Task: estimate the r²SCAN result for Tb3CuSnS7 (P63).
Answer: volume 21.5 Å³/atom